- defect complex of W_In and H near the interface of amorphous Al2O3 on amorphous In3GaZn2O8, at a depth of 2.5 Å in amorphous In3GaZn2O8 from interface 1: HISS (remark: one site in one model; shallow levels aren't counted; includes a wider rearrangement of the stack; its depth differs with its charge) stable charge across the gap of amorphous In3GaZn2O8 4 e
- Si on In's site near the interface of amorphous HfO2 on amorphous In3GaZn2O8, 3.3 Å into the amorphous In3GaZn2O8 from interface 1: r²SCAN (remark: one site in one model; shallow levels aren't counted) stable charge across the gap of amorphous In3GaZn2O8 1 e